Simulation summary

When c-boron nitride (+0.5% biaxial strain in the (111) plane) is calculated with WC, the computed band gap is 4.32 eV. In experiments on unstrained BN (cubic, F-43m), the band gap is 6.0 eV (uncertainty 0.5 eV, X-ray emission spectra). We ran LDA on half-Heusler TiRhSb and found that its hole mass (harmonic mean over directions) is 0.694 m_e, its shear modulus (Hill average) is 61.60 GPa, its Young's modulus (Hill average) is 164.5 GPa, its elastic constant C11 is 239.6 GPa and its elastic constant C12 is 130.1 GPa.